Computed values

When CaYCu₂ (Amm2) is calculated with r2SCAN meta-GGA, the mean Bader basin volume (Ca) is 14.9 Å³, the mean Bader basin volume (Y) is 19.7 Å³ and the mean Bader basin volume (Cu) is 27.5 Å³.

When ErRh₃Si₂ (P6/mmm) is calculated with r2SCAN meta-GGA, the mean Bader basin volume (Er) is 15.6 Å³, the mean Bader basin volume (Rh) is 18.5 Å³ and the mean Bader basin volume (Si) is 11.5 Å³.

When YV6Sn4 (R-3m) is calculated with r2SCAN meta-GGA, the mean Bader basin volume (Y) is 15.6 Å³, the mean Bader basin volume (V) is 13.4 Å³ and the mean Bader basin volume (Sn) is 25.6 Å³.

When TiNiIr₂ (P4/mmm) is calculated with r2SCAN meta-GGA, the mean Bader basin volume (Ti) is 8.3 Å³, the mean Bader basin volume (Ni) is 10.8 Å³ and the mean Bader basin volume (Ir) is 17.2 Å³.

We ran r2SCAN meta-GGA on BaCl2·H2O (Pnma) and found that its mean Bader basin volume (Ba) is 25.5 Å³, its mean Bader basin volume (O) is 16.8 Å³, its mean Bader basin volume (H) is 2.5 Å³ and its mean Bader basin volume (Cl) is 32.8 Å³.

When GdInI (P-3m1) is calculated with r²SCAN+rVV10, the mean Bader basin volume (Gd) is 20.3 Å³, the mean Bader basin volume (In) is 30.0 Å³ and the mean Bader basin volume (I) is 49.4 Å³.

We ran r2SCAN meta-GGA on Au₃InGa₇ (R-3c) and found that its mean Bader basin volume (Au) is 23.8 Å³, its mean Bader basin volume (In) is 22.3 Å³ and its mean Bader basin volume (Ga) is 16.2 Å³.

When CaIn₂Te₄ (I4/m) is calculated with r²SCAN+rVV10, the mean Bader basin volume (Ca) is 18.1 Å³, the mean Bader basin volume (In) is 22.0 Å³ and the mean Bader basin volume (Te) is 47.3 Å³.

We ran r²SCAN+U on Mn₃Sb(PO₄)₄ (Pm) and found that its mean Bader basin volume (Mn) is 9.7 Å³, its mean Bader basin volume (Sb) is 9.5 Å³, its mean Bader basin volume (P) is 2.8 Å³ and its mean Bader basin volume (O) is 14.8 Å³.

When Ti₈CuSb₂ (C2/m) is calculated with r2SCAN meta-GGA, the mean Bader basin volume (Ti) is 14.3 Å³, the mean Bader basin volume (Cu) is 19.2 Å³ and the mean Bader basin volume (Sb) is 28.1 Å³.

When ordered Sr₀.₂₅Ca₀.₇₅Br₂ (R-3m) is calculated with r²SCAN+rVV10, the mean Bader basin volume (Sr) is 19.2 Å³, the mean Bader basin volume (Ca) is 13.9 Å³ and the mean Bader basin volume (Br) is 41.5 Å³.

We ran r2SCAN meta-GGA on YMg₄Ni (Pmma) and found that its mean Bader basin volume (Y) is 21.7 Å³, its mean Bader basin volume (Mg) is 13.9 Å³ and its mean Bader basin volume (Ni) is 49.1 Å³.

When Ta₂Co₂Zn (P4/mbm) is calculated with r2SCAN meta-GGA, the mean Bader basin volume (Ta) is 14.2 Å³, the mean Bader basin volume (Co) is 14.1 Å³ and the mean Bader basin volume (Zn) is 14.5 Å³.

We ran r2SCAN meta-GGA on Ca₃Pd₃Zn (Cmcm) and found that its mean Bader basin volume (Ca) is 14.8 Å³, its mean Bader basin volume (Pd) is 29.8 Å³ and its mean Bader basin volume (Zn) is 20.2 Å³.

We ran r²SCAN+U on Cr2SiO6 (Pnnm) and found that its mean Bader basin volume (Cr) is 6.9 Å³, its mean Bader basin volume (Si) is 2.5 Å³ and its mean Bader basin volume (O) is 11.5 Å³.

We ran r2SCAN meta-GGA on M-YbTaO₄ and found that its mean Bader basin volume (Yb) is 11.6 Å³, its mean Bader basin volume (Ta) is 9.5 Å³ and its mean Bader basin volume (O) is 12.5 Å³.